We ran DD-PBE0 on HSE06 geometries on C on B's site next to Si on B's site in BN (F-43m) (charge +1, spin 1/2, about Cs symmetry, nucleus: B with 4 N at 1.54 to 1.57 Å, 2.32 Å from the atom with the most spin) (remark: this charge is never the stable one) and found that its a_iso(¹¹B) is 17.9 MHz, its ¹¹B anisotropic hyperfine constant b (A∥ = a + 2b) is 1.40 MHz, its e²qQ/h for ¹¹B is 0.32 MHz and its N↑ − N↓ in the atom's Voronoi cell is 0.019 electrons.